First-principles data

When substitutional Cl at the O site in a-InGaZnO with In:Ga:Zn = 1:1:2 (averaged over sites) is calculated with HSE06 (relaxed in HSE06) (remark: a learned potential made the glass; not checked against measurements; some of its traps are shallow in r2SCAN, and may ionise in a larger cell), the transition level below conduction band (+1/-1) is -0.77 eV.
When interstitial Cl in amorphous In-Ga oxide (In:Ga = 1:2) (mean over sites, Fermi level at the conduction band minimum, against ½Cl2) is calculated with HISS (remark: a learned potential made the glass; not checked against measurements), the formation energy (charge -1) is -0.92 eV.